Crystal  Case  Functional  Remark  Result
180° ferroelectric domain wall lying in the (11-20) plane of wurtzite AlN  the armchair inversion boundary  r2SCAN meta-GGA  not checked against measurements  domain-wall energy 284.7 mJ/m²; E$_a$ for one-step motion of the whole domain wall, per unit area 305.6 mJ/m²; polarization change across the domain wall 269.3 μC/cm²
180° (010) wall between ferroelectric domains of Pca21 orthorhombic HfO$_2$  with the tetragonal pattern kept and the polar layers in register, at +2% biaxial strain across the polar axis  HSE06 on r²SCAN+rVV10 geometries  not checked against measurements  domain-wall energy 191.9 mJ/m²; barrier for rigid one-step wall motion, O staying in its cation tetrahedron 160.6 mJ/m²